DFT results

formula & case & functional & remark & activation energy relative to the separately adsorbed reactants [eV] \\
\hline
the reaction Me-amd* + O* → CH3NC(CH3)NCH2* + OH* on Ni(111) & Me-amd: N,N'-dimethylacetamidinate & RPBE//rev-vdW-DF2 & - & 1.50 \\
*CH3C(CH)CHC(CH)CH3 + *O → *CH3C(C)CHC(CH)CH3 + *OH on Ru(10-15) & - & optB88-vdW//rev-vdW-DF2 & the same calculation in rev-vdW-DF2 missed its lab check & 1.11 \\
the reaction Al(CH3CH(CH2)CH3)2* + RuCl4* → Al(CH3CH(CH2)CH3)2Cl* + RuCl3* on Al-terminated RuAl(100) & - & rev-vdW-DF2 & this method missed its lab check; the barrier may be too low, as DFT didn't follow the whole path & 0.16 \\
*MoO(OH)Br2 + *H → *MoOBr2 + *H2O on Mo(321) & - & r²SCAN+rVV10//rev-vdW-DF2 & the same calculation in rev-vdW-DF2 missed its lab check; only an estimate, as no saddle converged; further bonds break past the saddle; the top lies below the separated reactants or products & 1.32 \\
elementary step AlH3Br* + TiBr3* → TiHBr3* + AlH2Br* on the Al-terminated (110) surface of γ-TiAl & - & RPBE//rev-vdW-DF2 & a bond is so stretched that an adsorbate may be little more than its pieces; may include the slab's own magnetism; further bonds break past the saddle & 0.27 \\
*Rh(CH2CHCH2)3 + *H → *Rh(CH2CHCH2)2 + *CH3CHCH2 on the mixed Al/Rh-terminated RhAl(110) surface & - & rev-vdW-DF2 & this method missed its lab check; the saddle is only one stage's, and another may be higher; DFT didn't follow the whole path & 0.84 \\
the reaction Al(CH3)3* + CuI* → Al(CH3)3I* + Cu* on Al-terminated θ-CuAl2(001) & - & optB88-vdW//rev-vdW-DF2 & the same calculation in rev-vdW-DF2 missed its lab check; only an estimate, as no saddle converged; further bonds break past the saddle & 0.65 \\
the reaction Ir(MeCp)(cod)* + O* → Ir(cyclo[CCH2CH2CHCHCH2CH2CH])(MeCp)* + OH* on Ir(211) & cod: 1,5-cyclooctadiene & rev-vdW-DF2 & this method missed its lab check & 1.55 \\
the reaction H2O* + Cl* → HCl* + OH* on Co(0001) & - & rev-vdW-DF2 & this method missed its lab check & 1.22 \\
*C2H4 + *O → *CH2CH + *OH on Rh(111) & - & r²SCAN+rVV10//rev-vdW-DF2 & the same calculation in rev-vdW-DF2 missed its lab check; the slab's lower magnetic state isn't used & 1.41 \\
*CCHCHCHO + *O → *CCHCHCO + *OH on W(110) & - & RPBE//rev-vdW-DF2 & - & 1.58 \\
MoBr2* + H* → MoBr* + HBr* on the Mo/N-terminated β-Mo2N(001) surface & - & rev-vdW-DF2 & this method missed its lab check; the program warned about an electronic state; only an estimate, as no saddle converged & 2.47 \\
the reaction H2* + I* → HI* + H* on Si-terminated TiSi(210) (axes b < c < a) & - & r²SCAN+rVV10//rev-vdW-DF2 & the same calculation in rev-vdW-DF2 missed its lab check & 1.46 \\
reaction Co(acac)2* + H* → Co(acac)* + Hacac* on Co/Si-terminated CoSi(100) & Hacac: acetylacetone (enol), acac: acetylacetonate & RPBE//rev-vdW-DF2 & DFT didn't follow the whole path & 1.23 \\
*TiBr4 + *H → *TiBr3 + *HBr on the mixed N/Ti-terminated TiN(100) surface & - & optB88-vdW//rev-vdW-DF2 & the same calculation in rev-vdW-DF2 missed its lab check; freeing the products takes more than this barrier; only an estimate, as no saddle converged; a reactant or product has no intact minimum & 2.00 \\
reaction Ti(N(CH3)2)2* + H* → Ti(N(CH3)2)* + HN(CH3)2* on Si-terminated C49-TiSi2(021) (axes a < c < b) & - & optB88-vdW//rev-vdW-DF2 & the same calculation in rev-vdW-DF2 missed its lab check; the saddle is only one stage's, and another may be higher; DFT didn't follow the whole path & 1.50 \\
WOCl4* + SiCl3* → WOCl3* + SiCl4* on tetragonal WSi2(112) (Si termination) & - & optB88-vdW//rev-vdW-DF2 & the same calculation in rev-vdW-DF2 missed its lab check; a lower path, on which other bonds change too, may exist; the barrier may be far too high, as the path may not begin at the reactant's lowest pose; further bonds break past the saddle & 2.53 \\
Al(C2H5)2* + NiCl2* → Al(C2H5)2Cl* + NiCl* on NiAl(110) (Al/Ni termination) & - & optB88-vdW//rev-vdW-DF2 & the same calculation in rev-vdW-DF2 missed its lab check; the saddle is only one stage's, and another may be higher; DFT didn't follow the whole path & 0.16 \\
AlCl3* + ScCl3* → AlCl4* + ScCl2* on Al3Sc(111) (Al/Sc termination) & - & rev-vdW-DF2 & this method missed its lab check; only an estimate, as no saddle converged; further bonds break past the saddle; the top lies below the separated reactants or products & 0.35 \\